Simulation summary

At the r2SCAN+rVV10 level, the etch step *Zr + *OH + HCl(g) + H2O(g) → *Zr-Cl + H2O(g) + H2O(g) (HCl turning OH into H2O, with H2O as the proton's relay) on hydroxylated monoclinic ZrO2(001), with 7.5 bridging OH per nm² (1.07 nm² cell) (remark: not checked against measurements) shows a reaction energy (from the separated reactants to the separated products) of 0.22 eV, a reaction energy (from the separated reactants to the separated products, at the best site found) of 0.01 eV and a reaction energy (from the separated reactants to the adsorbed products, before desorption) of -1.78 eV. According to PBEsol ΔSCF on r2SCAN+rVV10 geometries, a Si atom (in SiH3; bonded to 3 H, and to As of the surface) of the adsorbed product of the step SiH3(NiPr2) → SiH3* + NiPr2* on bare InAs(110) surface (coverage 0.64 × 10¹⁴ cm⁻²) (remark: its lab check passed, but had no case like this; the product may have lower forms) has a core-level Si 2p3/2 binding energy (from the vacuum level of the adsorbate-free surface, calibrated to one measured line) of 105.15 eV. According to r2SCAN, an atom of molybdenum replacing nickel at the coincidence interface joining the (110) face of NiAl to the (0001) face of ruthenium (one impurity atom per 0.93 nm², near-coincidence match of 8:15 surface cells, in-plane rotation 30°, misfit accommodated by straining the ruthenium -0.2% and -2.2%) (remark: not checked against measurements; an idealized interface, with no sites tried inside the Ru; the conductor would break within itself first) has a free-surface segregation energy from a substitutional site in bulk NiAl (negative if bound) (solute on the NiAl fracture surface) of -0.12 eV. According to transition-state theory on PBEsol with r2SCAN+rVV10's prefactor, a gallium adatom on silver (111) (remark: the same calculation in r2SCAN+rVV10 missed its lab check on barriers; only a scale, as the barrier is under 3 kT) has a rate per path of hopping in the easiest direction (25 °C) of 1.1e+11 s⁻¹, a rate per path of hopping in the easiest direction (100 °C) of 1.8e+11 s⁻¹, a rate per path of hopping in the easiest direction (250 °C) of 3.2e+11 s⁻¹ and a rate per path of hopping in the easiest direction (400 °C) of 4.4e+11 s⁻¹. According to HSE06, the Cl dopant at the O site of amorphous Ga-Zn-O with cation ratio Ga:Zn = 5:1 (O site, first coordination shell in the undefected structure: 3 Ga at 1.85, 1.85, 1.89 Å) (remark: a learned potential made the glass; not checked against measurements; one site in one model; a lower form of another sort isn't counted) has a Fermi level, counted upwards from the conduction band minimum, at which the ion takes two electrons and parts into a neutral O vacancy and a distant ion (charge +1) of -0.60 eV. At the r2SCAN level, a freestanding 0.78 nm thick membrane with (110) surface orientation, made of TaN in No. 225 (5-layer slab) (remark: magnetic here, unlike the bulk, perhaps spuriously) shows a density of states at the Fermi level of 0.382 states/(eV atom). At the HSE06 on r2SCAN geometries level, an In atom (bonded to 6 O; 3.60 Å from the defect) at an O vacancy holding one H (charge -1; as H on metal; the missing O was bonded to 3 In; nearest metals In at 1.4 Å, In at 2.2 Å, In at 2.6 Å, In at 3.6 Å and Ga at 3.8 Å) in a-In–Ga–Zn–O with cation ratio In:Ga:Zn = 4:1:1 (remark: such values missed their lab check, which had only other elements; a learned potential made the glass; metals trap two of the electrons, and in HSE06 such forms are almost never as stable as charge +1; includes a lasting rearrangement of the glass) shows a quadrupole coupling C_Q of ¹¹⁵In of 207 MHz. According to r2SCAN + a Boltzmann size-effect model, AlNi$_{2}$Lu$_{2}$ in No. 71 ((011) single crystal, in-plane transport perpendicular to [100], fully diffuse surface scattering (p = 0)) (remark: not checked against measurements; its bulk resistivity comes from a calculation that missed its lab check) has a square-wire resistivity at 295 K (5 nm wide) of 61.7 μΩ cm, a square-wire resistivity at 295 K (10 nm wide) of 45.5 μΩ cm and a square-wire resistivity at 295 K (20 nm wide) of 37.0 μΩ cm. At the HSE06 level, a vacancy–Si defect pair ($\mathrm{v_{O}}$–$\mathrm{Si_{Hf}}$) in zircon-type HfSiO$_{4}$ (energetically preferred configuration in each charge state) (remark: the supercell may bias an open shell's anisotropy; not checked against measurements) shows a change in formation energy at a hydrostatic volume change of -1.5% (charge -1, Fermi level at the valence band top) of -42 meV, a change in formation energy at a hydrostatic volume change of +1.5% (charge -1, Fermi level at the valence band top) of -16 meV, a change in formation energy at -1% strain under uniaxial stress along [100] in the most favourable orientation (charge -1, Fermi level at the valence band top) of -76 meV and a change in formation energy at +1% strain under uniaxial stress along [100] in the most favourable orientation (charge -1, Fermi level at the valence band top) of -37 meV. According to HSE06 ΔSCF on r2SCAN+rVV10 geometries, an O atom (in Br2HHfO; bonded to H and Hf, and to Hf of the surface) of the adsorbed product of the step O-HfBr3* + H2O → O-HfBr2(OH)* + HBr (earlier: HfBr4 binds at O-H and loses Br as HBr) on hydroxylated monoclinic HfO$_{2}$ ($\bar{1}$11) facet with 2.3 terminal OH and 2.3 μ-OH groups per nm² (coverage 0.76 × 10¹⁴ cm⁻²) (remark: its lab check passed, but had no case like this; the product may have lower forms) has a core-level O 1s binding energy (from the vacuum level of the adsorbate-free surface, calibrated to one measured line) of 536.76 eV and a core-level O 1s binding-energy shift (relative to the substrate's own line) of 1.56 eV. According to optB88-vdW//rev-vdW-DF2, an adlayer of atomic O on Al/Cu-terminated θ-CuAl2(101) (1.41 nm² cell) (remark: not checked against measurements) has a mean formation energy per adsorbate (0.7 per nm², against O2(g)) of -4.27 eV. At the HSE06 level, a Ge–Ge defect pair ($\mathrm{Ge_{Y}}$–$\mathrm{Ge_{Y}}$) in cubic Y$_{2}$O$_{3}$ (charge -1, spin 1/2, on the Y site with 6 O at a mean 2.28 Å and the Y site with 6 O at a mean 2.28 Å, about C1 symmetry, nucleus: Y with 6 O at 2.22 to 2.32 Å, 3.83 Å from the atom with the most spin) (remark: this charge is never the stable one) shows a net spin on the atom (in its Voronoi cell) of 0.007 electrons, a net s spin on the atom (in its PAW sphere) of 0.002 electrons, a net p spin on the atom (in its PAW sphere) of 0.007 electrons, a net d spin on the atom (in its PAW sphere) of 0.007 electrons and a net f spin on the atom (in its PAW sphere) of 0.001 electrons. According to HSE06 at r2SCAN's lattice, Ag on Zn's site next to Al on Zn's site in wurtzite ZnO in P63mc (charge +1, C1 symmetry, local vibrational mode: the highest of 8, mainly a stretch of O-Al) (remark: its lab check passed, but had no case like this) has a harmonic wavenumber of 752 cm-1. At the r2SCAN ΔSCF on HSE06 geometries level, a Ga atom (bonded to 2 N at 2.18 to 2.21 Å with an angle of 94°; 2.6 Å from the defect's centre; 0.2 Å into the GaN from the interface at the Ga face (0001) of GaN) at an N vacancy with added O (charge -1; 1.4 Å into the GaN from the interface at the Ga face (0001) of GaN) in a stack of GaN capped with SiO$_{2}$ on its polar surfaces (remark: atoms' shifts narrowly missed their lab check; one small model of the interface) shows a core-level Ga 2p binding-energy shift (relative to the same atom without the defect) of -1.83 eV. At the HSE06 ΔSCF on r2SCAN geometries level, the O atom (of those within 4 Å) whose 1s level changes most at an O vacancy holding one H (charge +1) in amorphous In-Ga-Zn oxide (In:Ga:Zn = 2:1:3) (remark: not checked against measurements; a learned potential made the glass; without the cell's charged background, about 0.2 eV higher per unit of positive charge; some sites include a lasting rearrangement of the glass) shows a core-level O 1s binding-energy shift (relative to its element's mean in the defect-free film, mean over 21 sites) of 0.11 eV, a core-level O 1s binding-energy shift (relative to its element's mean in the defect-free film, lowest of 21 sites) of -0.80 eV and a core-level O 1s binding-energy shift (relative to its element's mean in the defect-free film, highest of 21 sites) of 0.77 eV. At the r2SCAN-D4/SMD//B3LYP-D4 level, the aqueous-phase F⁻ attack that cleaves the Si–N bond of the SiN_x model cluster SiF$_{3}$-NHSiF$_{3}$ (3 additional explicit water molecules, 1 M etchant, associative pathway, not the lowest path found) (remark: this method missed its lab check; ωB97M-V's Si-N barriers are far below those from measured etch rates) shows a Gibbs energy barrier at 25 °C (largest rise from the reactants or any minimum reached first) of 43.8 kJ/mol.